DFT results

monoclinic Ga2O3, Ga-site Ce, octahedral Ga site, +1 charge state; PBEsol (partly with r2SCAN force constants) + T-matrix (remark: not checked against measurements; the defect's scattering is probably a little low; a charged defect's resonance can depend on the cell's size); first (lowest) phonon-scattering resonance frequency, from phase shifts, whether sharp or broad 1.7 THz